Within DFT-PBEsol, ordered Ga<sub>0.8</sub>Al<sub>0.2</sub>As<sub>0.2</sub>P<sub>0.8</sub> (R3m) is found to have a calculated E<sub>g</sub>^dir of 1.307 eV.
Within MS2, Cd<sub>2</sub>Y (Fd-3m) is found to have an E<sub>f</sub> of -0.34 eV atom⁻¹.
TiTaNbRh (F-43m) (on the lattice of TiTaMoRh) was studied in DFT (LDA) (remark: doubtful), where its average Fermi velocity equals 3.346 10⁵ m/s.
Within DFT-HSE06, PtPdAgSi (P4mm) is found to have a calculated band-gap energy of 0.00 eV.
Within DFT-r2SCAN, ordered KAuSe<sub>0.25</sub>S<sub>0.75</sub> (Pm) is found to have a mean Se–neighbor distance (2 nearest neighbors) of 2.442 angstrom.
ordered Si<sub>0.4</sub>Ge<sub>0.6</sub> (R3m) was studied in DFT-r2SCAN, where its E<sub>f</sub> equals 0.01 eV atom⁻¹.
Within PET-OMat-S (machine-learned potential), YAuSi (P-62m) is found to have an E<sub>f</sub> of -0.79 eV atom⁻¹.
Within MACE-MPA-0 (machine-learned potential), Sr<sub>2</sub>ScAuO<sub>6</sub> (Fm-3m) is found to have an E<sub>f</sub> of -2.20 eV atom⁻¹.
Within DFT-r2SCAN, Ag<sub>2</sub>LiAsTeSe<sub>3</sub> (P1) is found to have a maximum zone-centre vibrational frequency of the computational cell of 363.8 1/cm and a mixing enthalpy with respect to I-4 Ag<sub>2</sub>LiAsSe<sub>4</sub> and I-4 Ag<sub>2</sub>LiAsTe<sub>4</sub> of 0.002 meV per atom.
Ti<sub>6</sub>Si<sub>2</sub>C (P-62m) was studied in DFT-PBEsol, where its D(E) averaged from about 0.2 eV below to about 0.2 eV above E<sub>F</sub> equals 0.388 states/eV per atom, its Voigt–Reuss–Hill shear modulus equals 118.5 GPa, its E<sub>VRH</sub> equals 289.0 GPa, its elastic stiffness constant C<sub>11</sub> equals 329.4 GPa, its elastic stiffness constant C<sub>12</sub> equals 90.00 GPa and its elastic stiffness constant C<sub>13</sub> equals 104.3 GPa.
ordered ZnS<sub>0.5</sub>Se<sub>0.25</sub>Te<sub>0.25</sub> (P4mm) was studied in PET-MAD-S 1.6 (machine-learned potential), where its lowest zone-centre optic mode frequency (negative when imaginary) equals -33.34 1/cm.
ordered In<sub>0.5</sub>Al<sub>0.5</sub>Sb (R3m) (+1.6% uniaxial strain along [11-20]) was studied in DFT-HSE06, where its calculated band-gap energy equals 0.95 eV.
NaAuC<sub>2</sub> (C2/m) was studied in DSH+SOC, where its calculated band-gap energy equals 2.40 eV.
Within DFT-PBEsol, NaAuTe (F-43m) (remark: without LO-TO splitting) is found to have a highest phonon wavenumber at q = 0 (without LO–TO splitting) of 186 1/cm.
Within DFT-r2SCAN, Zn3V2O8 (P-1) is found to have a volume of 12.3 A^3/atom.
Sr2Pd2Ag (Immm) was studied in MACE-MPA-0 (machine-learned potential) (remark: without LO-TO splitting), where its highest phonon wavenumber at q = 0 (without LO–TO splitting) equals 146 1/cm.